Computed values

DFT (r2SCAN) run on Ni3CoZr2Si4 in P-4m2, No. 115 finished: average Bader volume of Zr = 13.6 Å^3, average Bader volume of Co = 13.2 Å^3, average Bader volume of Ni = 14.3 Å^3, average Bader volume of Si = 12.9 Å^3
DFT (r2SCAN) run on Sc2AuSn in I4/mmm finished: average Bader volume of Sc = 12.1 Å^3, average Bader volume of Au = 29.5 Å^3, average Bader volume of Sn = 28.6 Å^3
r²SCAN+U run on Mn2YCaO6 in Pmc21, No. 26 finished: average Bader volume of Ca = 11.2 Å^3, average Bader volume of Y = 11.9 Å^3, average Bader volume of Mn = 7.0 Å^3, average Bader volume of O = 11.9 Å^3
r²SCAN+U run on ZrVO4 in P21/c finished: average Bader volume of Zr = 10.0 Å^3, average Bader volume of V = 7.0 Å^3, average Bader volume of O = 12.7 Å^3